DFT results

DFT (r2SCAN) run on CoPtZr2 (Pmc21) finished: log moment slope with log volume = 3.98, hydrostatic bulk modulus = 149 GPa
DFT (r2SCAN) run on ordered W0.25Mo0.75 (P4/mmm) finished: reflectance (450 nm) = 59 %, reflectance (550 nm) = 58 %, reflectance (633 nm) = 58 %, reflectance (650 nm) = 58 %
r²SCAN+rVV10 run on La6S5Sn (C2/m), Mössbauer hyperfine parameters of 119Sn finished: isomer shift against CaSnO3 or SnO2 (Sn) = 2.03 mm/s, quadrupole splitting (Sn) = -0.07 mm/s
DFT (r2SCAN) run on Co4Sb12Sn (Im-3) finished: bulk modulus = 91 GPa
DFT (r2SCAN) run on HgMo6S8 (R-3) finished: electrons per atom (filled shells, Hg 5d) = 9.9, band centre from the Fermi level (filled shells, Hg 5d) = -7.48 eV, electrons per atom (filled shells, Mo 4d) = 5.2, band centre from the Fermi level (filled shells, Mo 4d) = -2.78 eV, electrons per atom (filled shells, S 3p) = 4.5, band centre from the Fermi level (filled shells, S 3p) = -4.03 eV
DFT (r2SCAN) run on NbTaTi3 (C2/m) finished: net moment = 0.00 μB/atom
DFT (r2SCAN) run on Ag3Pd6Sb (P21/m) finished: states at the Fermi level = 0.32 per eV per atom
DFT (r2SCAN) run on La7Pt4Rh (Cm) finished: electrons per atom (filled shells, La 5d) = 2.0, band centre from the Fermi level (filled shells, La 5d) = -2.34 eV, electrons per atom (filled shells, La 4f) = 0.2, band centre from the Fermi level (filled shells, La 4f) = -2.46 eV, electrons per atom (filled shells, Rh 4d) = 8.3, band centre from the Fermi level (filled shells, Rh 4d) = -2.67 eV
DFT (r2SCAN) run on RuSi (Pnma) finished: energy of formation = -0.58 eV/atom; vs experiment: RuSi (phase not stated): formation enthalpy = -84.5 kJ/mol (298 K)
DFT (r2SCAN) run on Au2GaLa2 (P4/mbm) finished: unscreened plasma energy of free electrons = 3.88 eV, least unscreened plasma energy over polarisations = 3.50 eV, lowest plasmon = 12.55 eV, plasmonic quality −ε1/ε2 at 633 nm = 0.42, sunlight absorbed by an opaque piece = 39 %, daylight through a 10 nm film = 32 %
DFT (r2SCAN) run on Hf4IrPd3 (Pm) finished: electrons per atom (filled shells, Hf 5d) = 2.9, band centre from the Fermi level (filled shells, Hf 5d) = -2.68 eV, electrons per atom (filled shells, Ir 5d) = 7.9, band centre from the Fermi level (filled shells, Ir 5d) = -3.34 eV, electrons per atom (filled shells, Pd 4d) = 9.1, band centre from the Fermi level (filled shells, Pd 4d) = -4.10 eV
DFT (r2SCAN) run on NiScZn11 (C2/m) finished: states at the Fermi level per eV per atom of its element (Sc 3d) = 1.26, states at the Fermi level per eV per atom of its element (Ni 3d) = 0.75, states at the Fermi level per eV per atom of its element (Zn 3d) = 0.009
DFT (r2SCAN) run on Fe3Ni7Pd2 (C2/m) finished: energy of formation = -0.02 eV/atom
r²SCAN+rVV10 run on RaGdAgSe3 (Cmcm) finished: hole mass (along a) = 0.41 m_e, hole mass (along c) = 0.99 m_e, hole mass (along b) = 1.3 m_e
DFT (r2SCAN) run on BaBiO2F (P21/m) finished: electrons per atom (filled shells, Ba 5p) = 5.9, band centre from the valence band top (filled shells, Ba 5p) = -10.48 eV, electrons per atom (filled shells, Bi 6s) = 1.6, band centre from the valence band top (filled shells, Bi 6s) = -8.16 eV, electrons per atom (filled shells, Bi 6p) = 1.5, band centre from the valence band top (filled shells, Bi 6p) = -2.83 eV
DFT (r2SCAN) run on BeNa2O2 (P21/c) finished: elastic constant (C44) = 30.6 GPa, elastic constant (C55) = 34.3 GPa, elastic constant (C66) = 25.3 GPa, elastic constant (C15) = -13.5 GPa, elastic constant (C25) = -6.3 GPa, elastic constant (C35) = -8.9 GPa